Calculated properties

With HSEsol, we obtain for monoclinic RhSiTe (P2$_{1}$/c, #14) a computed VBM–CBM gap of 1.04 eV.
With HSE06 hybrid DFT, we obtain for tetragonal SmMnSbO (P4/nmm, #129) (remark: 4f levels left out) a computed VBM–CBM gap of 1.01 eV.